First-principles data

Calculations on CsCl-type LaZn in Pm-3m, cubic with DFT (PBEsol) yield a near-Fermi-level density of states (DOS, window half-width ≈ 0.2 eV) of 1.005 states/eV per atom, an average v_F of 4.412 10⁵ m/s, a free-carrier plasma energy averaged over all directions of 5.073 eV and a ρ × λ (directional average) of 10.64 10⁻¹⁶ Ω m². Calculations on cubic ordered Ba0.75Sr0.25Cl2 in Pm-3m, cubic with PET-OMAD-S (machine-learned potential) yield an enthalpy of formation of -2.59 eV per atom.